slab of Si₀.₅Ge₀.₅(100)-(2×1) with one Cl at each end of every surface dimer, one impact of a neutral 35 eV Ar atom, incident along the normal, aimed at a point 0.1 Å from the middle of the widest gap between the top atoms, on a line that passes 1.85 Å from Ge 1.2 Å below the top and 0.23 Å from Ge 2.5 Å below the top, slab at 0 K, at the moment of the greatest force on the projectile / r2SCAN+rVV10 on r2SCAN geometries (remark: not checked against measurements; one trajectory, not a mean) / E_pot relative to the resting slab plus the isolated projectile: 24.02 eV
Si(111) fully capped with H on top Si sites, 5.2 nm⁻² of which have been exchanged for F, one impact of a neutral 50 eV Ar atom, incident along the normal, on a line that passes 1.28 Å from F 1.6 Å above the top and 1.25 Å from Si 0.1 Å below the top, slab at 0 K, at the moment of the greatest force on the projectile / PBEsol on r2SCAN geometries (remark: not checked against measurements; one trajectory, not a mean) / E_pot relative to the resting slab plus the isolated projectile: 23.06 eV
α-cristobalite SiO2(101) with 4.9 single silanols per nm², one impact of a neutral 25 eV Ar atom, incident along the normal, on a line that passes 0.60 Å from H 0.1 Å above the top and 1.31 Å from O 0.3 Å below the top, slab at 0 K, at the moment of the greatest force on the projectile / PBEsol on r2SCAN geometries (remark: not checked against measurements; one trajectory, not a mean) / E_pot relative to the resting slab plus the isolated projectile: 4.88 eV
rearranged a-Si₃N₄ slab with NH₂ and NH species, one impact of a neutral 5 eV Cl atom, incident along the normal, aimed at a point 0.1 Å from the highest Si atom, on a line that passes 0.60 Å from H 0.7 Å above the top and 0.66 Å from N at the top, slab at 0 K, at the moment of the greatest force on the projectile / r2SCAN (remark: not checked against measurements; one trajectory, not a mean; a learned potential made the glass) / E_pot relative to the resting slab plus the isolated projectile: 2.86 eV